Simulation summary

| Compound | Space group | Functional | Remark | Mixing enthalpy with respect to I41md Ga₂SSe₂ and I41md Al₂SSe₂ [meV atom⁻¹] |
|---|---|---|---|---|
| Al₃GaS₂Se₄ | Cm | PBEsol+D3(BJ) | doubtful: it includes the strain energy of another functional's geometry | 1.945 |